Simulation summary

Calculations on CsIrPbH6 in P3m1 with DFT-HSE06 yield a calculated direct band gap of 3.14 eV, a calculated band gap with SOC of 2.74 eV and a calculated direct band gap with SOC of 2.97 eV.
Calculations on orthorhombic CsPdRbS2 in Imm2 with DFT-HSE06 yield a calculated direct band gap of 2.74 eV and a calculated band gap with SOC of 2.20 eV.
With DFT-HSE06, we obtain for K2Te3 in Pnma a calculated direct band gap of 1.52 eV, a calculated band gap with SOC of 1.23 eV and a calculated direct band gap with SOC of 1.41 eV.
With DFT-HSE06, we obtain for monoclinic AgCa2O6W in P2_1/c a calculated direct band gap of 1.60 eV and a calculated band gap with SOC of 1.51 eV.
Calculations on Cd2(AsO4)F in C2/c with DFT-HSE06 yield a calculated direct band gap of 3.89 eV and a calculated band gap with SOC of 3.69 eV.
Calculations on orthorhombic AuSe3TlU in Cmcm with DFT-HSE06 yield a calculated direct band gap of 1.93 eV.
Calculations on monoclinic CKO7PTi in P2_1 with DFT-r2SCAN yield a calculated direct band gap of 3.40 eV.
With DFT-HSE06, we obtain for BiMgInBr6 in P-31c a calculated direct band gap of 3.12 eV, a calculated band gap with SOC of 2.10 eV and a calculated direct band gap with SOC of 2.15 eV.
With r²SCAN+U, we obtain for monoclinic Rb3CoF6 (rubidium hexafluorocobaltate(III)) in C2/m a calculated direct band gap of 2.58 eV.
With GW (G₀W₀@r²SCAN), we obtain for monoclinic GeNb2O6 in Cc a calculated direct band gap of 3.30 eV, a VBM quasiparticle weight Z of 0.77, a CBM quasiparticle weight Z of 0.77, a calculated band gap with SOC of 3.25 eV and a calculated direct band gap with SOC of 3.29 eV.
Calculations on CuC10N2H8I2Cl2 in P-1 with r²SCAN+rVV10 yield a calculated direct band gap of 1.52 eV and a calculated band gap with SOC of 1.49 eV.
Calculations on monoclinic KO7P2Yb in P2_1/c with DFT-r2SCAN yield a calculated direct band gap of 0.97 eV and a calculated band gap with SOC of 0.76 eV.
Calculations on monoclinic Ba3La2P6U in C2/m with DFT-HSE06 yield a calculated direct band gap of 1.14 eV, a calculated band gap with SOC of 1.07 eV and a calculated direct band gap with SOC of 1.14 eV.
With r²SCAN+rVV10, we obtain for NpOCl3 in P42/mnm a calculated direct band gap of 1.06 eV and a calculated band gap with SOC of 0.68 eV.
Calculations on trigonal IIrKO6 in P312 with DFT-HSE06 yield a calculated direct band gap of 1.65 eV.
Calculations on Ba2ZnTeS5 in Cmc21 with DFT-HSE06 yield a calculated direct band gap of 1.31 eV, a calculated band gap with SOC of 1.06 eV and a calculated direct band gap with SOC of 1.25 eV.